Task: estimate the DFT-r2SCAN result for Al4Ag2La3 (space group C2/m).
Answer: Bader volume averaged over La sites 23.9 Å³, Bader volume averaged over Ag sites 28.3 Å³ and Bader volume averaged over Al sites 23.0 Å³

Task: estimate the DFT-r2SCAN result for Ag3IO6 (space group C2/m).
Answer: Bader volume averaged over Ag sites 16.5 Å³, Bader volume averaged over I sites 8.9 Å³ and Bader volume averaged over O sites 12.1 Å³